NaLaTi2O6 (space group P4/mmm), at 5 GPa by DFT-PBEsol → calculated minimum direct band gap 2.192 eV
Al4NPAs2 (space group P-4m2) by DFT-HSE06 → calculated minimum direct band gap 1.451 eV
Rb2PdH6 (space group Fm-3m), +1% biaxial strain in the (001) plane by mBJ → calculated minimum direct band gap 5.028 eV
CH3F (space group P21/c), at 4 GPa by HSE06+D3(BJ) (remark: doubtful: the cells may differ in a second way, such as a distortion that only some of them made, so their differences needn't come from the stated change) → calculated minimum direct band gap 8.999 eV, harmonic mean of the directional hole effective masses 2.067 m_0
PbZrN2 (space group I-42d) by DFT-r2SCAN → calculated minimum direct band gap 0.818 eV
MgZn5S4Se2 (space group P3m1), at 1 GPa by evGW0@PBEsol → calculated minimum direct band gap 2.943 eV
Y3ScO6 (space group R-3), +1.5% biaxial strain in the (10-10) plane by DD-r²SCANH → calculated minimum direct band gap 7.008 eV
alpha-Bi2O3 (space group P21/c), +1% uniaxial strain along [100] by DFT-HSE06 → calculated minimum direct band gap 3.549 eV; vs measured: unstrained Bi2O3 (β, tetragonal, P-421c): band gap 2.58 eV
C4H8N10O8 (space group P-1), at 4.5 GPa by DFT (LDA) → calculated minimum direct band gap 2.366 eV
β-BaB2O4 by r²SCAN+D3(BJ) → calculated minimum direct band gap 5.535 eV
Ruddlesden–Popper Li2SrNb2O7 (space group I4/mmm), +1% biaxial strain in the (001) plane, other dimensions held by DFT-HSE06 → calculated minimum direct band gap 3.489 eV, strain energy 2.833 meV per atom, mean in-plane normal stress in the tension-positive convention 4.223 GPa
AlGeTaO6 (space group P42nm), +3% uniaxial strain along [001] by DFT-r2SCAN → calculated minimum direct band gap 2.369 eV